DFT results

## CrFe4Rh in F-43m, +2.25% biaxial strain in the (001) plane
LDA results
remark: doubtful
net magnetization: 0.9 μB per atom

## wolframite-type manganese molybdate in P2/c, -2.25% biaxial strain in the (001) plane
MS-PBEl results
net magnetization: 0.8 μB per atom

## Mn5Co3Ni6 in Cm
r2SCAN results
net magnetization: 1.7 μB per atom

## MnCo3Pd in Imm2
HSE06 results
remark: doubtful: the cell isn't fully relaxed
net magnetization: 2.0 μB per atom

## Hf2VS2Se4 in P-3m1
rVV10 results
net magnetization: 0.1 μB per atom

## MnIr3 in Pm-3m
r2SCAN results
net magnetization: 0.6 μB per atom

## Ca3GdNP2 in Immm
optPBE-vdW results
net magnetization: 1.0 μB per atom

## MnAl (manganese aluminum) in Pm-3m, +1% biaxial strain in the (110) plane
r2SCAN+SOC results
net magnetization: 1.6 μB per atom

## Co2PtNi in P4/mmm, -2.4% biaxial strain in the (001) plane
PBEsol results
net magnetization: 1.1 μB per atom

## Y2Mn3CoPb4 in P-4m2
r2SCAN results
remark: not the ground state; doubtful: two programs disagree under PBEsol
net magnetization: 1.3 μB per atom

## TmMg3 in Pm-3m
HISS results
remark: doubtful: the run may have ended in a false, metastable or unconverged electronic or spin state
net magnetization: 0.3 μB per atom

## Mn3Cu3Se8 in R-3m, spins up-up-down
LDA results
net magnetization: 0.1 μB per atom

## KMnCl3 in Pm-3m, at 4 GPa
PBEsol+U results
net magnetization: 0.0 μB per atom

## SmAgPb in P63mc, +0.75% shear strain between [1-100] and [0001]
PBEsol results
net magnetization: 1.9 μB per atom

## TiFe2Zn in P4/mmm
PBEsol results
remark: doubtful
net magnetization: 0.6 μB per atom

## Nb2CrMn3Co6 in C2/m
HISS results
net magnetization: 1.6 μB per atom